Calculated properties

r2SCAN+rVV10 run on SiO2 on strained Si0.5Ge0.5(001), lattice-matched in-plane to Si, Si dangling bond (backed by two Si and one Ge, a model of the Pb1 centre) near the interface, 1.0 Å into the Si0.5Ge0.5 from interface 1, total charge 0, reaction: Si• + H2O → Si-OH + H (remark: one path at one site in one model; the released atom ends up bonded, not free; an end point may not be fully relaxed; the products have a lower arrangement; the end differs between HSE06 and r2SCAN; not checked against measurements) finished: final-state energy relative to the isolated neutral dangling bond and gas-phase H2O = 0.31 eV